Calculated properties

Calculations on SiO2 (space group I41/amd) with GGA-PBE yield an energy relative to the P6222 structure of 203.1 meV/atom.